Calculated properties

potassium yttrium tetrafluoride (R-3m), -3.6% axial strain in the [11-20] direction by PBE0@PBE => calculated band gap 10.27 eV
Pt2GeSi (P21/m), -0.5% (001) biaxial strain by LDA => calculated band gap 0.00 eV